DFT results

Within HSE06, β-cobalt (111) (10.0 Å film) (remark: doubtful: it includes the strain energy of another functional's geometry) is found to have a surface energy of 2.31 J/m². In the lab, Co (Fm-3m) shows a mean surface energy of 1.95 J/m² (solid-vapour, near melting point).